crystal & symmetry & system & functional & remark & result \\
\hline
rutile titanium dioxide & P4₂/mnm, no. 136 & Zn at the Ti position (ZnTi) & r²SCAN with HSE06 band edges & - & ZPL (e⁻ capture at q = +1) 3.04 eV; lattice reorganization energy λ (e⁻ capture, initial q = +1) 1.55 eV; ⟨ħω⟩ (e⁻ capture, initial q = +1) 61 meV; classical energy barrier to non-radiative electron capture by the defect in charge state +1 0.36 eV; emission linewidth at 300 K for electron capture by the +1 charge state 0.80 eV \\
GaAl3P4 & P-43m & vanadium (V, which isn't a vacancy) on Al's site, an ordered alloy & HSE06 & this method missed its lab check on levels & zero-phonon line for hole capture in charge state -1 1.96 eV; relaxation energy for hole capture in charge state -1 0.19 eV; mean phonon energy of the q → q + 1 hole-capture transition with q = -1 40 meV; HR factor S, lower limit (h⁺ capture, charge state -1) 4.6; classical activation energy for non-radiative capture of a hole by the defect with charge -1 4.25 eV; luminescence band maximum for radiative capture of a hole by the defect with charge -1 1.78 eV \\
zincblende zinc sulfide & - & C interstitial (Cᵢ) & HSE06 & a lower state may be missing; this method missed its lab check on levels & ZPL (e⁻ capture at q = +1) 1.96 eV; lattice reorganization energy λ (e⁻ capture, initial q = +1) 0.58 eV; ⟨ħω⟩ (e⁻ capture, initial q = +1) 55 meV; Huang–Rhys factor S (lower bound, electron capture, q = +1) 10.7; classical energy barrier to non-radiative electron capture by the defect in charge state +1 0.81 eV; emission peak energy for radiative electron capture in charge state +1 1.38 eV \\
normal spinel magnesium aluminate & - & Rh at the Mg position (RhMg) & DD-RSH-CAM & - & ZPL (e⁻ capture at q = +1) 6.18 eV; lattice reorganization energy λ (e⁻ capture, initial q = +1) 1.11 eV; ⟨ħω⟩ (e⁻ capture, initial q = +1) 95 meV; Huang–Rhys factor S (lower bound, electron capture, q = +1) 11.8; classical energy barrier to non-radiative electron capture by the defect in charge state +1 5.77 eV; emission peak energy for radiative electron capture in charge state +1 5.07 eV \\
HfSiO4 & I41/amd & Pb on Si's site & r²SCAN with HSE06 band edges & a charge may not be stable & zero-phonon line for hole capture in charge state -1 4.20 eV; relaxation energy for hole capture in charge state -1 1.32 eV; mean phonon energy of the q → q + 1 hole-capture transition with q = -1 61 meV; classical activation energy for non-radiative capture of a hole by the defect with charge -1 1.57 eV; free-to-bound emission linewidth at 300 K (hole capture in charge state -1) 0.74 eV \\
zincblende gallium antimonide & - & vanadium at the Ga position & HSE06 & an unsure finite-size correction; this method missed its lab check on levels & zero-phonon line for hole capture in charge state -1 0.61 eV; relaxation energy for hole capture in charge state -1 0.16 eV; mean phonon energy of the q → q + 1 hole-capture transition with q = -1 16 meV; HR factor S, lower limit (h⁺ capture, charge state -1) 10.1; classical activation energy for non-radiative capture of a hole by the defect with charge -1 0.31 eV; luminescence band maximum for radiative capture of a hole by the defect with charge -1 0.45 eV \\
luzonite-type Ga₀.₇₅Al₀.₂₅As & - & Ag at the Al position (AgAl), atomically ordered alloy & r²SCAN with HSE06 band edges & - & zero-phonon line for hole capture in charge state -2 0.84 eV \\
ordered In₀.₂₅Al₀.₇₅P & P4̄3m, no. 215 & Ni interstitial (Niᵢ), atomically ordered alloy & HSE06 & a lower state may be missing; this method missed its lab check on levels & ZPL (e⁻ capture at q = +1) 1.23 eV; lattice reorganization energy λ (e⁻ capture, initial q = +1) 0.18 eV; ⟨ħω⟩ (e⁻ capture, initial q = +1) 37 meV; Huang–Rhys factor S (lower bound, electron capture, q = +1) 4.9; classical energy barrier to non-radiative electron capture by the defect in charge state +1 1.52 eV; emission peak energy for radiative electron capture in charge state +1 1.05 eV \\
ordered Ga₀.₇₅Al₀.₂₅P & P4̄3m, no. 215 & C interstitial (Cᵢ), atomically ordered alloy & r²SCAN with HSE06 band edges & a lower state may be missing & zero-phonon line for hole capture in charge state -1 1.45 eV; relaxation energy for hole capture in charge state -1 0.32 eV; mean phonon energy of the q → q + 1 hole-capture transition with q = -1 51 meV; HR factor S, lower limit (h⁺ capture, charge state -1) 6.3; classical activation energy for non-radiative capture of a hole by the defect with charge -1 0.99 eV; free-to-bound emission linewidth at 300 K (hole capture in charge state -1) 0.35 eV \\
2H-molybdenum diselenide & - & Co interstitial (Coᵢ) & r²SCAN+rVV10 with HSE06 band edges & a lower state may be missing; a charge may not be stable & zero-phonon line for hole capture in charge state 0 0.76 eV; relaxation energy for hole capture in charge state 0 0.18 eV; mean phonon energy of the q → q + 1 hole-capture transition with q = 0 28 meV; HR factor S, lower limit (h⁺ capture, charge state 0) 6.3; classical activation energy for non-radiative capture of a hole by the defect with charge 0 0.47 eV; free-to-bound emission linewidth at 300 K (hole capture in charge state 0) 0.24 eV \\
zincblende boron phosphide & F4̄3m, no. 216 & Li at the B position (LiB) & DD-RSH-CAM & - & zero-phonon line for hole capture in charge state -2 1.21 eV \\
cubic zinc telluride & - & Nb at the Zn position (NbZn) & HSE06 & - & zero-phonon line for hole capture in charge state 0 1.40 eV; relaxation energy for hole capture in charge state 0 0.28 eV; mean phonon energy of the q → q + 1 hole-capture transition with q = 0 16 meV; HR factor S, lower limit (h⁺ capture, charge state 0) 18.1; classical activation energy for non-radiative capture of a hole by the defect with charge 0 1.10 eV; luminescence band maximum for radiative capture of a hole by the defect with charge 0 1.12 eV \\
B3 aluminum antimonide & - & Nb at the Al position (NbAl) & DD-RSH-CAM & - & zero-phonon line for hole capture in charge state -1 1.35 eV; relaxation energy for hole capture in charge state -1 0.75 eV; luminescence band maximum for radiative capture of a hole by the defect with charge -1 0.59 eV; free-to-bound emission linewidth at 300 K (hole capture in charge state -1) 0.47 eV \\
tantalum(V) nitride & Cmcm, no. 63 & Er at the Ta position (ErTa), at the 4c position, 6 × N at ⟨d⟩ = 2.08 Å & r²SCAN with HSE06 band edges & a charge may not be stable & ZPL (e⁻ capture at q = +2) 1.43 eV; lattice reorganization energy λ (e⁻ capture, initial q = +2) 0.63 eV; ⟨ħω⟩ (e⁻ capture, initial q = +2) 90 meV; classical energy barrier to non-radiative electron capture by the defect in charge state +2 0.25 eV; emission linewidth at 300 K for electron capture by the +2 charge state 0.58 eV \\
zincblende aluminum phosphide & F4̄3m, no. 216 & Li at the Al position (LiAl) & HSE06 & a charge may not be stable & ZPL (e⁻ capture at q = -1) 1.38 eV; lattice reorganization energy λ (e⁻ capture, initial q = -1) 0.35 eV; ⟨ħω⟩ (e⁻ capture, initial q = -1) 42 meV; Huang–Rhys factor S (lower bound, electron capture, q = -1) 8.2; classical energy barrier to non-radiative electron capture by the defect in charge state -1 0.78 eV; emission peak energy for radiative electron capture in charge state -1 1.04 eV \\
wurtzite beryllium oxide & P6₃mc, no. 186 & Er at the Be position (ErBe) & DD-RSH-CAM & the carriers may be the host's own; this method missed its lab check on levels & zero-phonon line for hole capture in charge state 0 9.30 eV; relaxation energy for hole capture in charge state 0 1.17 eV; mean phonon energy of the q → q + 1 hole-capture transition with q = 0 106 meV; HR factor S, lower limit (h⁺ capture, charge state 0) 11.0; classical activation energy for non-radiative capture of a hole by the defect with charge 0 14.12 eV; luminescence band maximum for radiative capture of a hole by the defect with charge 0 8.13 eV \\
ordered Mg₀.₁₂₅Zn₀.₈₇₅Se & F4̄3m, no. 216 & Nb at the Zn position (NbZn), atomically ordered alloy, substitution at the 4b Wyckoff site, 4 neighbouring Se atoms, average site–Se distance 2.47 Å & r²SCAN with HSE06 band edges & - & ZPL (e⁻ capture at q = +2) 1.94 eV; lattice reorganization energy λ (e⁻ capture, initial q = +2) 0.25 eV; ⟨ħω⟩ (e⁻ capture, initial q = +2) 24 meV; Huang–Rhys factor S (lower bound, electron capture, q = +2) 10.7; classical energy barrier to non-radiative electron capture by the defect in charge state +2 2.80 eV; emission linewidth at 300 K for electron capture by the +2 charge state 0.28 eV \\
ordered AlSb₀.₁₂₅As₀.₈₇₅ & F4̄3m, no. 216 & Cl at the Sb position (ClSb), atomically ordered alloy & DD-RSH-CAM & a charge may not be stable & zero-phonon line for hole capture in charge state +1 1.34 eV \\
InAlP2 & P-4m2 & Re on Al's site & r²SCAN with HSE06 band edges & - & ZPL (e⁻ capture at q = +1) 1.49 eV; lattice reorganization energy λ (e⁻ capture, initial q = +1) 0.11 eV; emission linewidth at 300 K for electron capture by the +1 charge state 0.18 eV \\
Pb2ZrTiO6 & R3m & Co on Zr's site & HSE06 & this method missed its lab check on levels & ZPL (e⁻ capture at q = -1) 2.63 eV; lattice reorganization energy λ (e⁻ capture, initial q = -1) 1.11 eV; ⟨ħω⟩ (e⁻ capture, initial q = -1) 66 meV; classical energy barrier to non-radiative electron capture by the defect in charge state -1 0.52 eV; emission peak energy for radiative electron capture in charge state -1 1.52 eV; emission linewidth at 300 K for electron capture by the -1 charge state 0.69 eV \\
ordered Mg₀.₅Zn₀.₅Se & P4̄m2, no. 115 & Ge at the Mg position (GeMg), atomically ordered alloy & DD-RSH-CAM & a charge may not be stable & zero-phonon line for hole capture in charge state +1 1.93 eV; relaxation energy for hole capture in charge state +1 0.74 eV; mean phonon energy of the q → q + 1 hole-capture transition with q = +1 23 meV; HR factor S, lower limit (h⁺ capture, charge state +1) 32.5; classical activation energy for non-radiative capture of a hole by the defect with charge +1 0.47 eV; luminescence band maximum for radiative capture of a hole by the defect with charge +1 1.19 eV \\
ordered Ga₀.₅Al₀.₅Sb & P4̄m2, no. 115 & Pt at the Al position (PtAl), atomically ordered alloy & HSE06 & a charge may not be stable & ZPL (e⁻ capture at q = 0) 0.65 eV; lattice reorganization energy λ (e⁻ capture, initial q = 0) 0.14 eV; ⟨ħω⟩ (e⁻ capture, initial q = 0) 15 meV; Huang–Rhys factor S (lower bound, electron capture, q = 0) 9.6; classical energy barrier to non-radiative electron capture by the defect in charge state 0 0.44 eV; emission peak energy for radiative electron capture in charge state 0 0.50 eV \\
rhombohedral lithium niobate & R3c, no. 161 & Re at the Li position (ReLi) & r²SCAN with HSE06 band edges & a charge may not be stable & zero-phonon line for hole capture in charge state +3 2.53 eV; relaxation energy for hole capture in charge state +3 1.04 eV; mean phonon energy of the q → q + 1 hole-capture transition with q = +3 72 meV; HR factor S, lower limit (h⁺ capture, charge state +3) 14.5; classical activation energy for non-radiative capture of a hole by the defect with charge +3 0.53 eV; free-to-bound emission linewidth at 300 K (hole capture in charge state +3) 0.69 eV \\
ordered Mg₀.₇₅Cd₀.₂₅Te & P4̄3m, no. 215 & Ru at the Cd position (RuCd), atomically ordered alloy & DD-RSH-CAM & - & zero-phonon line for hole capture in charge state -1 2.11 eV; relaxation energy for hole capture in charge state -1 0.17 eV; luminescence band maximum for radiative capture of a hole by the defect with charge -1 1.94 eV; free-to-bound emission linewidth at 300 K (hole capture in charge state -1) 0.22 eV \\
zinc-blende CdTe & F-43m & Si on Cd's site & DD-RSH-CAM & a charge may not be stable & zero-phonon line for hole capture in charge state +1 1.19 eV; relaxation energy for hole capture in charge state +1 0.46 eV; mean phonon energy of the q → q + 1 hole-capture transition with q = +1 15 meV; HR factor S, lower limit (h⁺ capture, charge state +1) 30.2; classical activation energy for non-radiative capture of a hole by the defect with charge +1 0.28 eV; luminescence band maximum for radiative capture of a hole by the defect with charge +1 0.72 eV \\
ZrSiO4 & I41/amd & Ni on Si's site & HSE06 & this method missed its lab check on levels & zero-phonon line for hole capture in charge state -2 3.33 eV; relaxation energy for hole capture in charge state -2 1.03 eV; mean phonon energy of the q → q + 1 hole-capture transition with q = -2 83 meV; HR factor S, lower limit (h⁺ capture, charge state -2) 12.4; classical activation energy for non-radiative capture of a hole by the defect with charge -2 1.29 eV; luminescence band maximum for radiative capture of a hole by the defect with charge -2 2.30 eV \\
ordered Ga₀.₈₇₅Al₀.₁₂₅As & F4̄3m, no. 216 & P at the Al position (PAl), atomically ordered alloy & r²SCAN with HSE06 band edges & - & ZPL (e⁻ capture at q = +2) 0.87 eV; lattice reorganization energy λ (e⁻ capture, initial q = +2) 0.20 eV; ⟨ħω⟩ (e⁻ capture, initial q = +2) 22 meV; Huang–Rhys factor S (lower bound, electron capture, q = +2) 8.9; classical energy barrier to non-radiative electron capture by the defect in charge state +2 0.57 eV; emission linewidth at 300 K for electron capture by the +2 charge state 0.25 eV \\
ordered AlSb₀.₇₅As₀.₂₅ & P4̄3m, no. 215 & W interstitial (Wᵢ), atomically ordered alloy & r²SCAN+rVV10 with HSE06 band edges & a lower state may be missing & zero-phonon line for hole capture in charge state 0 0.79 eV; relaxation energy for hole capture in charge state 0 0.10 eV; free-to-bound emission linewidth at 300 K (hole capture in charge state 0) 0.17 eV \\
silicon carbodiimide nitride & Aea2, no. 41 & P interstitial (Pᵢ) & DD-RSH-CAM & a lower state may be missing; this method missed its lab check on levels & zero-phonon line for hole capture in charge state -1 3.80 eV; relaxation energy for hole capture in charge state -1 1.48 eV; mean phonon energy of the q → q + 1 hole-capture transition with q = -1 86 meV; classical activation energy for non-radiative capture of a hole by the defect with charge -1 0.91 eV; luminescence band maximum for radiative capture of a hole by the defect with charge -1 2.32 eV; free-to-bound emission linewidth at 300 K (hole capture in charge state -1) 0.87 eV \\
tungsten trioxide & P2₁/c, no. 14 & Mn interstitial (Mnᵢ) & r²SCAN with HSE06 band edges & a lower state may be missing; a charge may not be stable & zero-phonon line for hole capture in charge state +3 1.77 eV; relaxation energy for hole capture in charge state +3 1.43 eV; mean phonon energy of the q → q + 1 hole-capture transition with q = +3 41 meV; HR factor S, lower limit (h⁺ capture, charge state +3) 34.7; classical activation energy for non-radiative capture of a hole by the defect with charge +3 0.02 eV \\
cubic SrTiO3 & Pm-3m & Ce on Sr's site & DD-RSH-CAM & not checked against measurements & ZPL (e⁻ capture at q = +2) 2.42 eV; lattice reorganization energy λ (e⁻ capture, initial q = +2) 1.36 eV; ⟨ħω⟩ (e⁻ capture, initial q = +2) 61 meV; Huang–Rhys factor S (lower bound, electron capture, q = +2) 22.4; classical energy barrier to non-radiative electron capture by the defect in charge state +2 0.21 eV; emission peak energy for radiative electron capture in charge state +2 1.07 eV \\
rhombohedral indium monoselenide & - & Cr interstitial (Crᵢ) & r²SCAN+rVV10 with HSE06 band edges & a lower state may be missing; a charge may not be stable & ZPL (e⁻ capture at q = +2) 0.93 eV; lattice reorganization energy λ (e⁻ capture, initial q = +2) 0.13 eV; ⟨ħω⟩ (e⁻ capture, initial q = +2) 18 meV; Huang–Rhys factor S (lower bound, electron capture, q = +2) 7.2; classical energy barrier to non-radiative electron capture by the defect in charge state +2 1.26 eV; emission linewidth at 300 K for electron capture by the +2 charge state 0.19 eV \\